Simulation summary

1. Ti6O (P-31c), (11-22)-oriented surface: r2SCAN vacuum work function 3.93 eV
2. VMn2B4 (Immm), j: 0.4, double counting: fixed, bands: pbesol, kelvin: 600: PBEsol+DMFT at 600 K with J = 0.4 eV and a fixed double counting, paramagnetic paramagnetic DMFT band gap 0.0 eV, DMFT mass enhancement 1.75, electronic specific heat coefficient γ per formula unit from dynamical mean-field theory 36.5 mJ/(mol K²), largest screened local moment along one axis from paramagnetic DMFT 0.71 μ_B, largest instantaneous local magnetic moment along one axis from DMFT 1.87 μ_B
3. orthorhombic ErMnO3, (0 2 1)-oriented surface: r2SCAN γ_surf 1.48 J m-2
4. Te3Se (C2/m), (1 1 2)-oriented surface: r2SCAN+rVV10 (remark: perhaps lowered by a distortion) γ_surf 0.26 J m-2